[B2GP-PLYP-D3(BJ)//ωB97X-D3(BJ)] gaseous RhF3, name: rhodium trifluoride (remark: not checked against measurements; a ground state's spin is unsure; an electronic state is unsure): E(neutral) − E(anion) at the anion's equilibrium geometry = 4.01 eV
[PBE0-D3(BJ)//ωB97X-D3(BJ)] gaseous GeMe3(OCH2CF3), name: trimethyl(2,2,2-trifluoroethoxy)germane (remark: not checked against measurements; the ion is at best metastable): E(neutral) − E(anion) at the anion's equilibrium geometry = 1.43 eV
[r²SCAN-D4//ωB97X-D3(BJ)] gaseous CHF2Cl, name: chlorodifluoromethane (remark: not checked against measurements; not a one-electron transition, so may not be a spectrum's first strong band): VDE (anion optimizes to a loose complex of fragments) = 3.67 eV
[ωB97M-V//ωB97X-D3(BJ)] gaseous CF3CH2OH, name: 2,2,2-trifluoroethanol (remark: not checked against measurements; spin-contaminated; the ion is at best metastable): VDE (anion optimizes to a loose complex of fragments) = 4.52 eV
[r²SCAN-D4//ωB97X-D3(BJ)] gaseous SnMe3I, name: iodotrimethyltin (remark: not checked against measurements; probably a little low, as the bonds to iodine come out too short): E(neutral) − E(anion) at the anion's equilibrium geometry = 1.87 eV
[ωB97M-V//ωB97X-D3(BJ)] gaseous CHClBrI, name: bromochloroiodomethane (remark: not checked against measurements; spin-contaminated): VDE (anion optimizes to a loose complex of fragments) = 3.36 eV
[PBE0-D3(BJ)//ωB97X-D3(BJ)] gaseous Zr(NMe2), name: (dimethylamido)zirconium (remark: not checked against measurements; not a one-electron transition, so may not be a spectrum's first strong band): E(neutral) − E(anion) at the anion's equilibrium geometry = 0.63 eV
[ωB97M-V//ωB97X-D3(BJ)] gaseous InMe2(dmae), name: (2-dimethylaminoethoxo)dimethylindium (remark: not checked against measurements; the ion is at best metastable): vertical detachment energy of the rearranged anion = 1.56 eV